First-principles data

CaZn2Sn2 (P4/nmm, No. 129) by vdW-DF2 -> density of states within about 0.4 eV of the Fermi level 0.252 states/eV per atom
La12Y3Sc (P4/mmm, No. 123), neutral vacancy on the lanthanum sublattice (site 3 of 5), 32-atom cell by r²SCAN+SOC -> density of states within about 0.4 eV of the Fermi level 1.412 states/eV per atom
BaMg4Ge3 (P4/mmm, No. 123), neutral native barium interstitial, 32-atom cell by LDA -> density of states within about 0.4 eV of the Fermi level 0.212 states/eV per atom
CaMgAl4 (F-43m, No. 216) by OFR2 -> density of states within about 0.4 eV of the Fermi level 0.515 states/eV per atom
LaPo (Fm-3m), neutral Po interstitial, 32-atom cell by rev-vdW-DF2 -> density of states within about 0.4 eV of the Fermi level 0.665 states/eV per atom
Sc2TiPt9 (P4/mmm), neutral Pt vacancy (site 2 of 4), 24-atom cell by PBEsol -> density of states within about 0.4 eV of the Fermi level 0.482 states/eV per atom
Pd5InSb (P4/mmm, No. 123) by PBEsol -> density of states within about 0.4 eV of the Fermi level 0.224 states/eV per atom
Ta3V2CN4 (P-6m2, No. 187), neutral vacancy on the nitrogen sublattice (next to 6 Ta), 40-atom cell by rMS-RPBEl -> density of states within about 0.4 eV of the Fermi level 0.361 states/eV per atom